We ran DFT-r2SCAN on Ca diffusing by the vacancy mechanism in nickel monoaluminide (No. 221) (starting from Ca on Ni's site and a vacancy of Ni, whose lowest pair has Ca moved to Al's site) and found that its μ(Ca) at the transition state is 0 μ_B, its saddle-point relaxation volume is 21.4 Å^3, its shortest Ca-Ni interatomic distance at the saddle point is 2.36 Å and its shortest Ca-Al interatomic distance at the saddle point is 2.78 Å.

We ran DFT-r2SCAN on the Ca$_\text{Si}$ defect in pentatitanium trisilicide (No. 193) and found that its Ca magnetic moment is 0.12 μ_B, its relaxation volume is 14.4 Å^3, its minimum Ca-Ti distance is 2.69 Å and its minimum Ca-Si distance is 2.97 Å.